DFT results

Crystal, Space group, Case, Theory, Theoretical smallest valence-to-conduction band gap at the same k-point [eV]
yttrium selenide Y₂Se₃, "R-3c, No. 167", at the lattice parameters of La₂Se₃, HSE06 hybrid DFT, 3.050
LaScO2Te, I4mm, -, SCAN+rVV10, 1.941